With HISS, we obtain for interstitial H in amorphous InGaZnO4 (cooled at 270 K/ps) (168-atom sample no. 3, Fermi level at the conduction band minimum, against ½H2) (remark: a learned potential made the glass; not checked against measurements) a formation energy at the most stable site (charge +1) of -1.13 eV and a formation energy at the most stable site (charge -1, counting only the hydride at -1) of 0.29 eV. With HISS, we obtain for interstitial H in amorphous In-Ga-Zn oxide (In:Ga:Zn = 2:2:1) (168-atom sample no. 8, Fermi level at the conduction band minimum, against ½H2) (remark: a learned potential made the glass; not checked against measurements) a formation energy at the most stable site (charge +1) of -0.51 eV, a formation energy at the most stable site (charge -1, counting only the hydride at -1) of 0.35 eV and a formation energy at the most stable site (charge -1, as a hydroxyl beside two trapped electrons) of 0.13 eV. Calculations on H at an interstitial site in amorphous Ga-Zn oxide (Ga:Zn = 2:1 at. ratio) (168-atom supercell, sample 7, EF at the CBM, referenced to ½H2) with HISS (remark: a learned potential made the glass; not checked against measurements) yield a formation energy at the most stable site (charge +1) of -0.03 eV and a formation energy at the most stable site (charge -1, counting only the hydride at -1) of -0.29 eV. Calculations on interstitial H in amorphous In-Ga-Zn oxide (In:Ga:Zn = 4:1:1) (174-atom sample no. 2, Fermi level at the conduction band minimum, against ½H2) with DD-PBE0 (remark: a learned potential made the glass; not checked against measurements) yield a formation energy at the most stable site (charge +1) of -0.93 eV and a formation energy at the most stable site (charge -1, counting only the hydride at -1) of 0.47 eV. With DD-PBE0, we obtain for oxygen vacancy (V_O) in amorphous indium gallium oxide with In:Ga = 2:1 (180-atom supercell, sample 5, EF at the CBM, referenced to ½O2) (remark: a learned potential made the glass; not checked against measurements; corrected for the glass's own relaxation) a formation energy at the most stable site (charge +2) of 1.81 eV. With HSE06 (relaxed in HSE06), we obtain for H at an interstitial site in amorphous In-Ga oxide (In:Ga = 1:1 at. ratio) (180-atom supercell, sample 6, EF at the CBM, referenced to ½H2) (remark: a learned potential made the glass; not checked against measurements; includes a lasting rearrangement of the glass) a formation energy at the most stable site (charge -1, as a hydroxyl beside two trapped electrons) of 0.36 eV. With HSE06, we obtain for oxygen vacancy (V_O) in amorphous indium gallium oxide with In:Ga = 3:1 (180-atom supercell, sample 2, EF at the CBM, referenced to ½O2) (remark: a learned potential made the glass; not checked against measurements) a formation energy at the most stable site (charge +2) of 1.25 eV and a formation energy at the most stable site (charge 0) of 2.46 eV. With HISS, we obtain for an O vacancy in amorphous Ga-Zn oxide (Ga:Zn = 1:5) (150-atom sample no. 2, Fermi level at the conduction band minimum, against ½O2) (remark: a learned potential made the glass; not checked against measurements) a formation energy at the most stable site (charge +2) of 3.71 eV. With HSE06, we obtain for H at an interstitial site in amorphous In-Zn oxide (In:Zn = 1:1 at. ratio) (mean over samples, Fermi level at the conduction band minimum, against ½H2) (remark: a learned potential made the glass; not checked against measurements) a formation energy at the most stable site (charge +1) of -1.38 eV and a formation energy at the most stable site (charge -1, counting only the hydride at -1) of 0.86 eV. With HSE06, we obtain for an O vacancy in amorphous In-Ga-Zn oxide (In:Ga:Zn = 3:1:2) (168-atom sample no. 3, Fermi level at the conduction band minimum, against ½O2) (remark: a learned potential made the glass; not checked against measurements) a formation energy at the most stable site (charge +2) of 1.80 eV and a formation energy at the most stable site (charge 0) of 2.44 eV. Calculations on oxygen vacancy (V_O) in amorphous gallium zinc oxide with Ga:Zn = 5:1 (174-atom supercell, sample 3, EF at the CBM, referenced to ½O2) with HSE06 (relaxed in HSE06) (remark: a learned potential made the glass; not checked against measurements; corrected for the glass's own relaxation) yield a formation energy at the most stable site (charge +2) of 3.20 eV. With HSE06 (relaxed in HSE06), we obtain for O-site vacancy in amorphous quaternary In–Ga–Zn–O, In:Ga:Zn = 1:3:6 (154-atom supercell, sample 3, EF at the CBM, referenced to ½O2) (remark: a learned potential made the glass; not checked against measurements) a formation energy at the most stable site (charge +2) of 3.16 eV and a formation energy at the most stable site (charge 0) of 2.74 eV.